Relaxed structures from a DFT study of interstitial H at the Sb core of the 30° Shockley partial in GaSb (F-43m)

They can include metastable forms and reference structures, such as a clean host or a free molecule. Learned potentials proposed many of the starting structures, and made any amorphous part.

The defect in the dipole's cell (Ga288HSb288, charge -1), relaxed in r2SCAN:
577
Lattice="23.1983 -21.2788 1.0439 21.9976 21.2788 -0.9209 0 0 17.3492" pbc="T T T"
Sb 13.52 10.184 -0.39
Ga 16.048 11.057 -0.25
Ga 31.085 11.101 -0.309
Sb 18.605 6.634 -0.199
Sb 26.137 6.633 -0.164
Ga 21.118 7.513 -0.162
Ga 28.631 7.523 -0.221
Sb 21.092 10.169 -0.176
Sb 28.602 10.176 -0.224
Ga 23.601 11.054 -0.17
Sb 16.072 13.72 -0.219
Ga 26.115 14.601 -0.162
Sb 23.715 3.088 -0.079
Ga 18.672 3.977 -0.128
Ga 26.206 3.98 -0.106
Sb 23.61 13.71 -0.131
Ga 18.597 14.596 -0.143
Sb 18.659 17.252 -0.054
Sb 26.158 17.257 -0.083
Ga 23.839 0.435 0.048
Ga 21.182 18.15 -0.025
Ga 16.312 0.426 0.082
Sb 13.825 -0.475 0.157
Ga 13.989 -3.126 0.303
Ga 29.064 -3.094 0.262
Sb 34.227 -3.877 0.432
Ga 11.553 -6.614 0.512
Ga 34.21 -6.563 0.532
Sb 11.5 -3.958 0.522
Sb 9.076 -7.541 0.648
H 11.689 3.262 0.672
Ga 6.67 -3.145 0.77
Ga 36.773 -3.036 0.929
Sb 6.857 -0.476 0.916
Ga 4.38 0.446 1.02
Sb 44.572 -0.462 1.188
Ga 42.105 0.446 1.251
Sb 4.585 3.108 1.301
Sb 36.931 -0.391 1.407
Ga 7.122 4.005 1.381
Sb 7.17 6.661 1.469
Ga 37.317 4.056 1.623
Sb 37.356 6.693 1.658
Ga 9.697 7.507 1.694
Sb 34.83 3.223 1.824
Ga 32.363 7.577 1.797
Sb 32.342 10.215 1.826
Ga 12.258 11.099 1.752
Sb 14.812 6.641 1.868
Sb 29.89 6.642 1.936
Sb 17.316 10.18 1.934
Ga 14.989 3.99 1.983
Ga 29.949 3.987 2.004
Sb 22.379 6.627 2.015
Ga 17.337 7.521 1.955
Ga 24.88 7.51 2.006
Sb 24.849 10.164 1.996
Ga 19.834 11.057 1.99
Ga 27.348 11.05 1.955
Sb 19.848 13.715 2.028
Sb 27.343 13.7 1.995
Ga 22.361 14.601 2.046
Sb 32.518 -0.435 2.129
Sb 19.946 3.089 2.065
Sb 27.466 3.092 2.065
Ga 22.446 3.972 2.075
Sb 22.415 17.258 2.133
Ga 24.928 18.158 2.11
Sb 25.134 -0.453 2.209
Ga 20.091 0.437 2.219
Ga 27.624 0.438 2.166
Sb 12.554 2.902 2.207
Ga 22.765 -17.269 2.349
Sb 17.608 -0.458 2.252
Sb 20.26 -18.168 2.383
Sb 22.832 -14.613 2.429
Ga 25.342 -13.724 2.44
Ga 22.829 -6.641 2.439
Sb 22.771 -3.988 2.369
Ga 17.736 -3.112 2.388
Ga 25.272 -3.106 2.373
Ga 12.519 0.228 2.364
Ga 17.849 -13.708 2.493
Sb 17.854 -11.059 2.519
Sb 25.367 -11.066 2.471
Ga 20.352 -10.177 2.472
Ga 27.882 -10.187 2.517
Sb 20.329 -7.524 2.455
Sb 27.877 -7.528 2.49
Ga 15.308 -6.653 2.527
Sb 15.252 -4.003 2.473
Sb 30.352 -3.978 2.474
Ga 32.861 -3.052 2.527
Ga 12.842 -10.184 2.633
Sb 12.816 -7.537 2.648
Ga 30.391 -6.637 2.572
Sb 32.942 -11.092 2.68
Sb 35.477 -7.5 2.738
Ga 34.806 0.71 2.658
Ga 7.838 -6.69 2.848
Ga 10.314 -3.11 2.778
Sb 7.854 -4.054 2.925
Ga 38.011 -6.653 2.982
Sb 38.064 -3.992 3.071
Ga 8.086 0.417 3.114
Ga 40.614 -3.129 3.168
Sb 3.094 -0.45 3.178
Ga 0.609 0.448 3.257
Sb 40.879 -0.475 3.403
Ga 38.415 0.391 3.507
Sb 8.376 3.061 3.546
Sb 10.398 -0.628 3.622
Sb 38.538 3.081 3.732
Ga 36.108 7.577 3.836
Sb 10.989 6.587 3.89
Ga 10.91 3.905 4.01
Ga 33.626 4.178 3.984
Sb 33.59 6.785 3.978
Ga 13.515 7.501 4.013
Sb 13.517 10.181 3.95
Ga 31.094 11.055 4.027
Sb 18.607 6.632 4.142
Ga 28.636 7.519 4.113
Sb 28.6 10.166 4.112
Ga 16.042 11.062 4.091
Sb 16.062 13.728 4.122
Sb 16.205 3.065 4.202
Sb 31.21 3.095 4.155
Ga 18.7 3.977 4.23
Ga 26.205 3.971 4.228
Sb 26.142 6.625 4.171
Ga 21.117 7.513 4.176
Sb 21.092 10.168 4.161
Ga 23.599 11.054 4.168
Sb 23.605 13.709 4.206
Ga 18.588 14.598 4.2
Ga 26.109 14.6 4.178
Ga 31.278 0.414 4.307
Sb 23.715 3.086 4.255
Sb 18.643 17.256 4.296
Sb 26.15 17.256 4.26
Ga 21.167 18.153 4.316
Sb 21.386 -0.452 4.386
Sb 28.81 -0.453 4.388
Ga 16.382 0.407 4.437
Ga 23.873 0.434 4.366
Sb 24.002 -18.165 4.507
Ga 26.526 -17.27 4.52
Ga 21.504 -3.104 4.524
Sb 13.92 -0.518 4.541
Ga 19.02 -17.274 4.57
Sb 19.084 -14.616 4.642
Sb 26.594 -14.61 4.608
Ga 21.583 -13.726 4.606
Sb 21.6 -11.069 4.636
Ga 24.105 -10.183 4.636
Sb 24.09 -7.528 4.616
Ga 26.599 -6.65 4.644
Ga 19.071 -6.645 4.622
Sb 19.014 -3.993 4.554
Sb 26.545 -3.995 4.564
Ga 29.049 -3.098 4.605
Ga 29.115 -13.725 4.683
Sb 29.153 -11.06 4.701
Ga 16.603 -10.179 4.696
Sb 16.578 -7.532 4.682
Ga 14.014 -3.167 4.675
Sb 14.11 -11.066 4.776
Ga 31.678 -10.177 4.823
Sb 31.695 -7.5 4.766
Sb 34.243 -3.879 4.766
Ga 11.594 -6.735 4.878
Ga 34.216 -6.565 4.867
Sb 11.556 -4.11 4.883
Sb 9.087 -7.584 4.988
Ga 6.65 -3.113 5.117
Ga 36.812 -3.08 5.244
Ga 34.892 0.705 5.17
Sb 6.77 -0.442 5.263
Ga 4.311 0.455 5.384
Sb 44.528 -0.456 5.536
Ga 42.044 0.444 5.624
Sb 4.573 3.113 5.642
Sb 37.17 -0.462 5.69
Ga 7.121 3.989 5.712
Sb 7.178 6.65 5.813
Ga 37.341 4.062 5.91
Sb 37.363 6.698 5.979
Ga 9.711 7.503 6.022
Sb 34.871 3.201 6.072
Ga 12.253 11.1 6.09
Sb 12.32 2.993 6.196
Sb 14.802 6.608 6.205
Ga 32.355 7.576 6.186
Sb 32.344 10.208 6.19
Ga 14.842 3.938 6.3
Ga 29.939 3.986 6.303
Sb 29.882 6.639 6.277
Ga 17.322 7.503 6.293
Ga 24.883 7.508 6.339
Sb 17.309 10.165 6.268
Sb 24.847 10.16 6.332
Ga 19.827 11.045 6.326
Ga 27.346 11.039 6.293
Sb 27.334 13.687 6.332
Sb 32.743 -0.376 6.411
Sb 19.971 3.087 6.414
Sb 27.458 3.089 6.405
Ga 22.464 3.974 6.419
Sb 22.383 6.627 6.35
Sb 19.844 13.703 6.362
Ga 22.355 14.593 6.382
Ga 24.91 18.151 6.446
Ga 27.577 0.436 6.545
Sb 22.403 17.249 6.466
Sb 17.689 -0.467 6.586
Sb 25.102 -0.458 6.568
Ga 20.155 0.437 6.553
Sb 20.246 -18.167 6.724
Ga 22.756 -17.269 6.689
Sb 22.768 -3.99 6.707
Ga 17.768 -3.121 6.727
Ga 25.267 -3.109 6.711
Ga 12.576 0.356 6.689
Sb 22.826 -14.611 6.768
Ga 17.855 -13.706 6.823
Ga 25.338 -13.721 6.778
Sb 25.367 -11.061 6.808
Ga 20.352 -10.176 6.809
Sb 20.328 -7.525 6.793
Sb 27.885 -7.516 6.829
Ga 22.827 -6.643 6.777
Sb 15.294 -4.037 6.818
Sb 30.374 -3.955 6.806
Ga 32.888 -3.012 6.849
Sb 17.855 -11.059 6.854
Ga 27.884 -10.178 6.859
Ga 15.335 -6.684 6.872
Ga 30.403 -6.62 6.905
Sb 32.939 -11.096 7.019
Ga 12.866 -10.257 6.979
Sb 12.867 -7.633 6.991
Sb 35.47 -7.499 7.079
Ga 10.337 -3.289 7.112
Ga 7.829 -6.712 7.172
Ga 38.001 -6.649 7.332
Sb 7.828 -4.074 7.256
Sb 38.042 -3.985 7.437
Ga 40.586 -3.114 7.515
Sb 3.041 -0.457 7.518
Ga 7.937 0.442 7.493
Ga 0.585 0.455 7.585
Sb 10.306 -0.695 7.713
Sb 40.759 -0.45 7.784
Ga 38.275 0.488 7.936
Sb 8.389 3.065 7.887
Sb 38.503 3.148 8.083
Sb 10.984 6.566 8.222
Ga 36.12 7.536 8.182
Ga 10.97 3.873 8.274
Ga 33.64 4.007 8.297
Sb 33.627 6.661 8.306
Ga 13.505 7.495 8.338
Sb 13.515 10.175 8.283
Ga 16.04 11.051 8.424
Ga 31.081 11.075 8.365
Sb 16.174 3.074 8.499
Sb 31.174 3.12 8.484
Ga 18.675 3.978 8.55
Sb 18.608 6.633 8.476
Sb 26.136 6.627 8.511
Ga 21.118 7.512 8.512
Ga 28.63 7.51 8.454
Sb 21.089 10.167 8.499
Sb 28.599 10.16 8.45
Ga 23.597 11.05 8.505
Sb 16.066 13.715 8.454
Sb 23.598 13.705 8.544
Ga 18.589 14.592 8.531
Ga 26.101 14.593 8.514
Ga 31.4 0.477 8.555
Sb 23.722 3.085 8.6
Ga 26.211 3.976 8.57
Sb 18.647 17.25 8.619
Sb 26.13 17.246 8.593
Ga 21.166 18.148 8.649
Sb 21.383 -0.455 8.747
Sb 28.907 -0.445 8.689
Ga 16.451 0.43 8.734
Ga 23.858 0.433 8.726
Sb 23.998 -18.162 8.844
Sb 14.006 -0.492 8.805
Ga 19.012 -17.267 8.912
Ga 26.52 -17.261 8.857
Sb 26.592 -14.604 8.946
Ga 21.576 -13.722 8.945
Sb 19.022 -4 8.902
Sb 26.551 -3.984 8.901
Ga 21.51 -3.108 8.869
Ga 29.061 -3.093 8.936
Sb 19.075 -14.609 8.983
Ga 29.119 -13.733 9.02
Sb 21.598 -11.064 8.976
Sb 29.153 -11.065 9.04
Ga 16.604 -10.199 9.041
Ga 24.104 -10.179 8.973
Sb 16.587 -7.551 9.035
Sb 24.092 -7.522 8.954
Ga 19.075 -6.653 8.967
Ga 26.602 -6.641 8.98
Ga 14.037 -3.155 8.98
Sb 14.116 -11.106 9.135
Sb 31.689 -7.498 9.105
Sb 34.226 -3.874 9.106
Ga 31.675 -10.176 9.157
Ga 11.619 -6.827 9.179
Ga 34.208 -6.56 9.206
Sb 11.624 -4.217 9.189
Sb 9.083 -7.573 9.32
Ga 6.625 -3.127 9.451
Ga 36.773 -3.034 9.603
Sb 6.662 -0.453 9.627
Ga 4.221 0.467 9.722
Sb 44.541 -0.462 9.859
Ga 42.082 0.448 9.923
Sb 4.561 3.114 9.979
Sb 36.937 -0.389 10.082
Ga 7.126 3.963 10.055
Sb 7.178 6.633 10.152
Ga 37.317 4.055 10.305
Sb 37.355 6.693 10.347
Ga 9.71 7.497 10.348
Ga 12.252 11.099 10.42
Sb 12.363 3.018 10.489
Sb 34.831 3.222 10.502
Sb 14.812 6.627 10.53
Ga 32.363 7.567 10.473
Sb 32.347 10.203 10.502
Ga 14.865 3.964 10.623
Sb 29.889 6.636 10.613
Ga 17.329 7.515 10.627
Sb 17.312 10.174 10.606
Ga 27.348 11.045 10.627
Sb 10.349 -0.695 10.705
Sb 19.951 3.09 10.741
Sb 27.467 3.09 10.743
Ga 29.95 3.982 10.681
Sb 22.381 6.628 10.688
Ga 24.882 7.51 10.68
Sb 24.848 10.162 10.67
Ga 19.829 11.053 10.664
Sb 19.84 13.71 10.702
Sb 27.341 13.694 10.663
Ga 22.351 14.595 10.722
Sb 32.52 -0.433 10.805
Ga 27.623 0.436 10.848
Ga 22.45 3.974 10.751
Sb 22.395 17.251 10.807
Ga 24.901 18.149 10.783
Sb 17.664 -0.458 10.932
Sb 25.133 -0.453 10.897
Ga 12.731 0.4 10.935
Ga 20.132 0.441 10.902
Ga 22.75 -17.263 11.02
Sb 20.248 -18.167 11.056
Sb 22.825 -14.609 11.103
Ga 25.334 -13.718 11.113
Sb 25.363 -11.061 11.145
Sb 20.331 -7.525 11.139
Ga 22.83 -6.642 11.118
Sb 15.289 -4.018 11.148
Sb 22.773 -3.987 11.051
Sb 30.35 -3.974 11.149
Ga 17.765 -3.113 11.063
Ga 25.273 -3.105 11.052
Ga 17.849 -13.71 11.173
Sb 17.855 -11.062 11.204
Ga 20.351 -10.177 11.152
Ga 27.878 -10.182 11.192
Sb 27.874 -7.524 11.166
Ga 15.328 -6.67 11.204
Ga 30.388 -6.633 11.244
Ga 32.86 -3.051 11.202
Sb 32.938 -11.099 11.35
Ga 12.866 -10.251 11.324
Sb 12.863 -7.623 11.343
Ga 10.362 -3.279 11.32
Ga 34.81 0.709 11.334
Sb 35.475 -7.5 11.41
Ga 7.836 -6.697 11.51
Sb 7.848 -4.057 11.577
Ga 38.008 -6.653 11.656
Sb 38.062 -3.992 11.746
Ga 40.611 -3.129 11.845
Ga 8.089 0.388 11.752
Sb 2.999 -0.46 11.869
Ga 0.54 0.453 11.944
Sb 40.88 -0.475 12.086
Ga 38.417 0.389 12.188
Sb 8.43 3.03 12.21
Sb 38.537 3.08 12.413
Sb 10.992 6.574 12.546
Ga 36.11 7.579 12.534
Ga 10.99 3.88 12.559
Sb 13.517 10.184 12.617
Ga 33.628 4.179 12.663
Sb 33.591 6.786 12.658
Ga 13.51 7.506 12.663
Ga 31.097 11.062 12.695
Sb 16.166 3.084 12.833
Sb 31.212 3.097 12.834
Sb 18.608 6.634 12.811
Sb 26.143 6.627 12.846
Ga 21.118 7.513 12.848
Ga 28.637 7.522 12.787
Sb 21.092 10.168 12.834
Sb 28.603 10.171 12.785
Ga 16.042 11.063 12.762
Ga 23.599 11.052 12.842
Sb 16.061 13.729 12.796
Ga 26.107 14.597 12.846
Sb 23.714 3.088 12.932
Ga 18.671 3.979 12.886
Ga 26.205 3.973 12.905
Sb 23.604 13.707 12.878
Ga 18.588 14.598 12.877
Sb 26.147 17.251 12.919
Ga 31.28 0.415 12.985
Sb 18.642 17.256 12.973
Ga 21.165 18.152 12.997
Sb 28.812 -0.452 13.067
Sb 21.378 -0.448 13.087
Ga 16.378 0.434 13.064
Ga 23.867 0.436 13.056
Sb 23.98 -18.163 13.178
Ga 19.018 -17.274 13.249
Ga 26.499 -17.259 13.185
Sb 19.013 -3.987 13.245
Sb 26.545 -3.993 13.243
Ga 21.504 -3.101 13.208
Sb 13.917 -0.467 13.161
Sb 19.083 -14.617 13.322
Sb 26.586 -14.603 13.28
Ga 21.581 -13.726 13.284
Ga 29.113 -13.73 13.345
Sb 21.6 -11.069 13.316
Ga 24.104 -10.183 13.313
Sb 24.09 -7.527 13.295
Ga 19.07 -6.64 13.307
Ga 26.598 -6.647 13.32
Ga 14.015 -3.128 13.299
Ga 29.05 -3.097 13.283
Sb 29.151 -11.063 13.372
Ga 16.602 -10.175 13.381
Sb 16.577 -7.527 13.375
Sb 31.693 -7.495 13.436
Sb 34.243 -3.88 13.441
Sb 14.111 -11.064 13.493
Ga 31.673 -10.17 13.483
Ga 11.595 -6.718 13.495
Ga 34.216 -6.565 13.54
Sb 11.569 -4.086 13.511
Sb 9.092 -7.575 13.65
Ga 6.644 -3.119 13.778
Ga 34.895 0.703 13.848
Ga 36.813 -3.082 13.92
Sb 6.767 -0.454 13.926
Ga 4.304 0.447 14.006
Sb 44.519 -0.458 14.24
Ga 42.039 0.442 14.316
Sb 4.546 3.104 14.292
Ga 7.09 3.958 14.332
Sb 37.172 -0.464 14.37
Sb 7.176 6.63 14.47
Ga 37.343 4.06 14.594
Sb 37.365 6.696 14.668
Ga 9.698 7.525 14.65
Sb 10.212 -0.623 14.812
Sb 12.37 2.995 14.777
Sb 34.873 3.201 14.751
Ga 12.255 11.099 14.758
Sb 14.815 6.638 14.859
Ga 32.357 7.59 14.861
Sb 17.316 10.177 14.94
Sb 32.341 10.227 14.866
Ga 14.857 3.981 14.957
Ga 29.941 3.993 14.979
Sb 22.38 6.628 15.025
Sb 29.884 6.648 14.953
Ga 17.336 7.519 14.963
Ga 24.882 7.511 15.013
Sb 24.85 10.164 15.006
Ga 27.349 11.05 14.965
Ga 19.834 11.053 15
Sb 19.851 13.709 15.037
Sb 27.343 13.7 14.999
Sb 32.746 -0.377 15.087
Sb 19.949 3.091 15.075
Sb 27.459 3.093 15.081
Ga 22.449 3.973 15.089
Ga 22.364 14.598 15.057
Sb 22.419 17.253 15.141
Ga 24.931 18.153 15.117
Ga 20.093 0.439 15.237
Ga 27.577 0.439 15.223
Sb 25.102 -0.456 15.25
Sb 17.603 -0.449 15.273
Ga 12.559 0.352 15.297
Sb 20.246 -18.169 15.402
Ga 22.754 -17.269 15.368
Sb 22.826 -14.612 15.445
Sb 22.767 -3.988 15.389
Ga 17.74 -3.103 15.403
Ga 25.266 -3.107 15.39
Ga 17.856 -13.704 15.503
Ga 25.337 -13.721 15.454
Sb 17.855 -11.056 15.537
Sb 25.369 -11.062 15.484
Ga 20.352 -10.175 15.488
Ga 27.884 -10.176 15.528
Sb 20.328 -7.523 15.474
Sb 27.886 -7.516 15.502
Ga 15.308 -6.647 15.544
Ga 22.827 -6.642 15.456
Sb 15.257 -3.995 15.483
Sb 30.376 -3.956 15.482
Ga 32.89 -3.013 15.525
Ga 30.404 -6.621 15.58
Sb 32.934 -11.08 15.678
Ga 12.843 -10.178 15.669
Sb 12.817 -7.532 15.686
Ga 10.316 -3.097 15.667
Sb 35.471 -7.5 15.753
Ga 7.838 -6.691 15.837
Sb 7.859 -4.055 15.903
Ga 38.002 -6.649 16.007
Sb 38.044 -3.986 16.113
Ga 8.175 0.372 16.117
Ga 40.589 -3.117 16.194
Sb 3.103 -0.456 16.193
Ga 0.632 0.449 16.268
Sb 40.76 -0.453 16.472
Sb 8.31 3.042 16.531
Ga 10.764 4.044 16.54
Ga 38.276 0.483 16.618
Sb 38.509 3.141 16.761
Sb 10.979 6.657 16.878
Ga 36.111 7.563 16.856
Ga 33.64 4.014 16.972
Sb 33.626 6.67 16.98
Ga 13.535 7.506 17.001
Ga 31.403 0.48 17.228
Sb 16.165 3.076 17.157
Sb 31.175 3.123 17.158
Sb 21.355 -0.452 17.417
Sb 28.912 -0.444 17.362
Sb 24.009 -18.165 17.517
Ga 26.531 -17.268 17.53
Ga 21.494 -3.105 17.542
Ga 19.017 -17.269 17.591
Sb 26.596 -14.61 17.618
Ga 21.581 -13.724 17.622
Ga 24.108 -10.18 17.649
Sb 24.096 -7.524 17.629
Ga 19.061 -6.644 17.639
Sb 19.002 -3.99 17.575
Sb 26.554 -3.986 17.575
Sb 19.079 -14.612 17.659
Ga 29.119 -13.731 17.673
Sb 21.603 -11.067 17.651
Sb 29.154 -11.065 17.706
Ga 16.595 -10.18 17.713
Sb 16.567 -7.53 17.703
Ga 26.606 -6.642 17.654
Sb 14.101 -11.069 17.808
Ga 31.676 -10.178 17.83
Sb 31.691 -7.5 17.779
